DFT results

r²SCAN gives CuDy2BaO5 (Pnma, no. 62) (at 300 K) a single-grain lattice thermal conductivity κl (a axis, 100 nm grain) of 2.8 W/(m K), an intragranular κ_lat along the b axis (grain size 100 nm) of 3.3 W/(m K) and a lattice contribution to the thermal conductivity along c within one grain of size 100 nm of 2.4 W/(m K).